DFT results

antifluorite Ag₂Te by r²SCAN => density 7.60 g cm⁻³, formation energy ΔE_cp relative to the most competing phases 52 meV per atom, cohesive energy 2.72 eV atom⁻¹; vs experiment: density = 7.98 g/cm³ (isometric high-temperature form, face-centered, above 149.5 C, X-ray cell); Ag2Te (P21/c): cohesive energy = 2.82 eV per atom (heats of formation)
MoPt in Pmma by r²SCAN => density 15.98 g cm⁻³, formation energy ΔE_cp relative to the most competing phases -58 meV per atom, cohesive energy 6.00 eV atom⁻¹, DOS(E_F) 0.69 per eV per atom; vs experiment: MoPt (phase not stated): density = 15.7 g/cm³ (approximate)